Computed values

Calculations on CoRu$_7$ (space group P$\bar{6}$m2, hexagonal) (evaluated at temperature T = 600 K) with r2SCAN meta-GGA yield a third-order force as a percentage of the second-order force for classical thermal displacements of 18, a percent of heat-carrying phonon scattering due to four-phonon processes of 26 and a 100 × κ$_C$/(κ$_P$ + κ$_C$) of 3. Calculations on CuPtPS$_2$ (space group Cmc2$_1$, orthorhombic) with HSE06 + spin-orbit coupling yield an intrinsic Seebeck coefficient at 600 K with DOS scattering of 469 μV/K and an intrinsic Seebeck coefficient at 900 K with DOS scattering of 366 μV/K. Calculations on CuMnVS$_4$ (space group Imma, orthorhombic) with r2SCAN meta-GGA yield an average vibrational frequency of the copper atoms of 145 1/cm, an average vibrational frequency of the manganese atoms of 207 1/cm, an average vibrational frequency of the vanadium atoms of 188 1/cm and an average vibrational frequency of the sulfur atoms of 259 1/cm. With r2SCAN meta-GGA, we obtain for SmPtP (space group P-6m2) a TCR at 300 K of 0.36 % per K, a 77 K resistivity of 6.1 μΩ·cm, a 300 K resistivity of a 8 nm line along the most conductive of the three axes of 42 μΩ·cm, an electronic mean free path λ at T = 300 K weighted by contribution to the current of 6.0 nm, a transport relaxation time τ$_{tr}$ (Drude model, 300 K) of 9.1 fs and an electronic thermal conductivity LσT at 300 K (Wiedemann–Franz) of 20 W/mK. Calculations on HgC$_{10}$N$_2$H$_8$Br$_2$ (space group Cmmm, orthorhombic) with HSE06 hybrid DFT yield a high-frequency dielectric constant of 3.40, an optical index n of 1.84, a double refraction of 0.329, an electronic zero-frequency reflectivity R(0) of 0.088 and a high-frequency polarizability α$_∞$ of 30.1 Å³ per formula unit. With r2SCAN and r2SCAN+rVV10, we obtain for ZnGa2Te2Se2 (space group P1) (remark: signs depend on the cell's orientation) an EO coefficient r42 of -0.89 pm/V, an EO coefficient r23 of -0.85 pm/V, an EO coefficient r51 of 0.52 pm/V, an EO coefficient r11 of 0.48 pm/V, an EO coefficient r13 of 0.46 pm/V and an EO coefficient r33 of -0.45 pm/V. Calculations on ScIn(AsO$_4$)$_2$ (space group I$\bar{4}$m2, tetragonal) with r2SCAN meta-GGA (remark: signs depend on the cell's orientation) yield a piezoelectric stress coefficient e$_{15}$ of -0.27 C m⁻² and a piezoelectric stress coefficient e$_{31}$ of 0.07 C m⁻². With r2SCAN meta-GGA, we obtain for raspite-type PbWO$_4$ a Fröhlich polaron coupling constant for holes of 3.11, a hole polaron stabilization energy of 151 meV, a polaron mass for holes of 2.0 m0 and an average energy of the polar longitudinal-optic modes of 46 meV. Calculations on coulsellite (Na$_3$CaMg$_3$AlF$_{14}$) (evaluated at temperature T = 300 K) with r2SCAN meta-GGA yield a third-order force as a percentage of the second-order force for classical thermal displacements of 18, a percent of heat-carrying phonon scattering due to four-phonon processes of 28 and a 100 × κ$_C$/(κ$_P$ + κ$_C$) of 40. Calculations on n-type conduction in Ta$_2$Ru$_3$Sn$_2$ (space group R3m, rhombohedral) with r2SCAN + spin-orbit coupling (remark: The undoped crystal's own electrons and holes change the coefficient by 10 μV/K or more up to 10¹⁸ per cm³ at 600 K and up to 10¹⁹ at 900 K, and the second set's often at heavier doping and lower temperature too. Those values hang on the gap, and on giving electrons and holes the same relaxation time. HSE06 gives these bands a gap of 0.84 eV) yield a Seebeck coefficient S at T = 900 K and doping concentration 1e+18 cm⁻³ of -38 μV/K, a Seebeck coefficient S at T = 900 K and doping concentration 1e+19 cm⁻³ of -194 μV/K, a Seebeck coefficient S at T = 900 K and doping concentration 1e+20 cm⁻³ of -239 μV/K and a Seebeck coefficient S at T = 900 K and doping concentration 1e+21 cm⁻³ of -105 μV/K. Calculations on p-type conduction in Al$_2$BiSb (space group I$\bar{4}$2d, tetragonal) with r2SCAN + spin-orbit coupling (remark: The undoped crystal's own electrons and holes change the coefficient by 10 μV/K or more up to 10¹⁸ per cm³ at 900 K, and the second set's often at heavier doping and lower temperature too. Those values hang on the gap, and on giving electrons and holes the same relaxation time. r2SCAN usually makes a gap too narrow. HSE06 gives these bands a gap of 0.86 eV) yield a maximum PF/τ at 300 K of 4.6 ×10¹⁰ W/(m K² s), a maximum PF/τ at 600 K of 13 ×10¹⁰ W/(m K² s) and a maximum PF/τ at 900 K of 25 ×10¹⁰ W/(m K² s). Calculations on ZrO(SO$_4$) (space group Pnma, orthorhombic) with r2SCAN meta-GGA yield a ΔE$_{hull}$ of 4 meV atom⁻¹, a cohesive energy (E$_{coh}$) of 5.67 eV atom⁻¹ and a D$_{calc}$ of 2.99 g/cm^3. With r2SCAN + spin-orbit coupling, we obtain for Ag2GeO3 (space group Cmc21) (remark: The undoped crystal's own electrons and holes change the coefficient by 10 μV/K or more up to 10¹⁸ per cm³ at 300 K, up to 10²⁰ at 600 K and up to 10²⁰ at 900 K, and the second set's often at heavier doping and lower temperature too. Those values, of which some even have their sign reversed, hang on the gap, and on giving electrons and holes the same relaxation time. r2SCAN usually makes a gap too narrow. HSE06 gives these bands a gap of 1.18 eV) a thermopower S (undoped, T = 300 K) of -318 μV/K, a thermopower S (undoped, T = 600 K) of -187 μV/K and a thermopower S (undoped, T = 900 K) of -148 μV/K. With r2SCAN meta-GGA, we obtain for WGe$_2$ (space group I4/mmm, tetragonal) a λ$_{ep}$ of 0.20, a share of the total EPC constant due to the three lowest-frequency phonon branches of 59 %, a superconducting critical temperature T$_c$ of 0.00 K, a T$_c$^aniso of 0.00 K, an electronic specific heat coefficient γ including electron-phonon enhancement of 1.5 mJ/(K² mol of formula units) and a density of states at the Fermi level for both spins of 0.17 per eV per atom. With HSE06 hybrid DFT, we obtain for ScTaCo$_2$Sb$_2$ (space group Pmn2$_1$, orthorhombic) a high-frequency dielectric constant of 15.7, an optical index n of 3.96, a double refraction of 0.010, an electronic zero-frequency reflectivity R(0) of 0.356 and a high-frequency polarizability α$_∞$ of 21.1 Å³ per formula unit. Calculations on CrSbSe3 (space group Pnma) (at 300 K) with r2SCAN+rVV10 yield a frequency ω at which the normalized cumulative κ$_L$ reaches 50% of 46 1/cm and a frequency ω at which the normalized cumulative κ$_L$ reaches 90% of 120 1/cm. With HSE06 hybrid DFT, we obtain for n-type conduction in Sm$_4$O$_4$Se$_3$ (space group Amm2, orthorhombic) a Seebeck coefficient S at T = 300 K and doping concentration 1e+18 cm⁻³ of -456 μV/K, a Seebeck coefficient S at T = 300 K and doping concentration 1e+19 cm⁻³ of -265 μV/K, a Seebeck coefficient S at T = 300 K and doping concentration 1e+20 cm⁻³ of -118 μV/K and a Seebeck coefficient S at T = 300 K and doping concentration 1e+21 cm⁻³ of -31 μV/K. Calculations on GaPO$_2$S$_2$ (space group C2, monoclinic) with r2SCAN meta-GGA yield an elastic tensor component C$_{44}$ of 26.3 GPa, an elastic tensor component C$_{55}$ of 23.4 GPa, an elastic tensor component C$_{66}$ of 33.1 GPa, an elastic tensor component C$_{15}$ of -4.0 GPa, an elastic tensor component C$_{25}$ of -0.6 GPa and an elastic tensor component C$_{35}$ of -6.8 GPa. With r2SCAN meta-GGA, we obtain for TiS (space group P$\bar{6}$m2, hexagonal) (evaluated at temperature T = 300 K) a third-order force as a percentage of the second-order force for classical thermal displacements of 14, a percent of heat-carrying phonon scattering due to four-phonon processes of 7 and a 100 × κ$_C$/(κ$_P$ + κ$_C$) of 0.00. Calculations on YGaO$_3$ (space group C2/c, monoclinic) (evaluated at temperature T = 300 K) with r2SCAN meta-GGA yield a frequency at which the normalised accumulated lattice thermal conductivity for 100 nm crystallites reaches 50% of 81 1/cm and a frequency at which the normalised accumulated lattice thermal conductivity for 100 nm crystallites reaches 90% of 228 1/cm. Calculations on p-type conduction in Ba$_3$Sc$_4$O$_9$ (space group R$\bar{3}$m, rhombohedral) with r2SCAN + spin-orbit coupling yield a Seebeck coefficient S at T = 300 K and doping concentration 1e+18 cm⁻³ of 540 μV/K, a Seebeck coefficient S at T = 300 K and doping concentration 1e+19 cm⁻³ of 343 μV/K, a Seebeck coefficient S at T = 300 K and doping concentration 1e+20 cm⁻³ of 161 μV/K and a Seebeck coefficient S at T = 300 K and doping concentration 1e+21 cm⁻³ of 83 μV/K. Calculations on K3Si(NO3)F6 (space group P63/mmc) with r2SCAN meta-GGA yield an isochoric specific heat capacity (298 K) of 0.811 J/(g K). With r2SCAN meta-GGA, we obtain for BaSrRhO$_3$ (space group C2/m, monoclinic) an average vibrational frequency of the barium atoms of 106 1/cm, an average vibrational frequency of the strontium atoms of 139 1/cm, an average vibrational frequency of the rhodium atoms of 189 1/cm and an average vibrational frequency of the oxygen atoms of 348 1/cm. Calculations on LiCuO (space group I4/mmm, tetragonal) with r2SCAN + spin-orbit coupling (remark: The undoped crystal's own electrons and holes change the coefficient by 10 μV/K or more up to 10¹⁸ per cm³ at 900 K, and the second set's often at heavier doping and lower temperature too. Those values hang on the gap, and on giving electrons and holes the same relaxation time. r2SCAN usually makes a gap too narrow. HSE06 gives these bands a gap of 2.29 eV) yield an intrinsic conductivity per unit relaxation time (σ/τ) at T = 900 K of 0.0012 ×10¹⁸ per Ω m s.